r2SCAN+U gives NpNa2Br6 in P42/mnm a closest Np–Br contact distance of 2.78 Å and a closest Na–Br contact distance of 2.96 Å.